When the reaction HfCp2Me2 → C12H15Hf* + H* (by C-H scission; HfCp2Me2 = bis(cyclopentadienyl)dimethylhafnium) at a full inhibitor layer of (dimethylamino)trimethylsilane (bound by SiMe3(NMe2) → SiC5H14N* + ½ H2; 1.9 per nm²), less one molecule per cell, on clean (0001) facet of Ru (cell footprint 1.57 nm²) is calculated with r2SCAN+rVV10 (remark: an unconfirmed saddle; the inhibitors move aside, over an unknown barrier), the Bader charge of the reacting Ru atom at the transition state is 0.04 e, the Bader charge of the reacting C atom at the transition state is -0.33 e and the Bader charge of the reacting H atom at the transition state is -0.03 e.
We ran r2SCAN+rVV10 on the reaction HfCl4 → HfCl3* + Cl* on bare RuO2(110) (1.18 nm² cell) (remark: r2SCAN+rVV10's magnetism here may be an artefact) and found that its Bader charge of the reacting Ru atom at the transition state is 1.75 e, its Bader charge of the reacting Hf atom at the transition state is 2.52 e and its Bader charge of the reacting Cl atom at the transition state is -0.64 e.